At the r²SCAN level, monoclinic LiCu3Tc2O6 (C2/m) shows a calculated least direct gap of 1.12 eV.